* Na3HoSi2O7 (P63/m): r2SCAN electron effective mass in the ab plane 0.53 m0, effective mass of electrons along the crystallographic c axis 0.51 m0
* Y2Zr2S7 (Imm2): r2SCAN electron effective mass along a 0.37 m0, effective mass of electrons along the crystallographic c axis 1.1 m0, electron effective mass along the b axis 1.6 m0